- hexagonal NbSi<sub>2</sub> (space group #180), C40 structure, in tension along [2-1-10], other stresses relaxed: r2SCAN meta-GGA Young's modulus (at small strain) 343 GPa
- cubic CoSi (space group #198), B20 structure, in tension along [100], other stresses relaxed: r2SCAN meta-GGA Young's modulus (at small strain) 331 GPa
- hexagonal VSi<sub>2</sub> (space group #180), C40 structure, in tension along [0001], other stresses relaxed: r2SCAN meta-GGA Young's modulus (at small strain) 438 GPa
- hexagonal Ti<sub>5</sub>Si<sub>3</sub> (space group #193), Mn5Si3-type structure, in tension along [2-1-10], other stresses relaxed: r2SCAN meta-GGA Young's modulus (at small strain) 251 GPa
- orthorhombic NiGe (space group #62), MnP-type structure, axes b < a < c, in tension along [100], other stresses relaxed: r2SCAN meta-GGA Young's modulus (at small strain) 139 GPa
- cubic Ni<sub>3</sub>Al (space group #221), L12 structure, in tension along [111], other stresses relaxed: DFT (PBEsol) Young's modulus (at small strain) 351 GPa
- cubic BP (space group #216), in tension along [110], other stresses relaxed: r2SCAN meta-GGA Young's modulus (at small strain) 401 GPa
- trigonal HfS<sub>2</sub> (space group #164), 1T polytype, in tension along [10-10], other stresses relaxed: r²SCAN+rVV10 Young's modulus (at small strain) 146 GPa
- cubic Ni<sub>3</sub>Si (space group #221), L12 structure, in tension along [110], other stresses relaxed: r2SCAN meta-GGA Young's modulus (at small strain) 327 GPa
- tetragonal Mo<sub>5</sub>Si<sub>3</sub> (space group #140), W5Si3-type structure, in tension along [001], other stresses relaxed: r2SCAN meta-GGA Young's modulus (at small strain) 352 GPa
- orthorhombic Ni<sub>2</sub>Si (space group #62), Co2Si-type structure, axes b < a < c, in tension along [001], other stresses relaxed: r2SCAN meta-GGA Young's modulus (at small strain) 253 GPa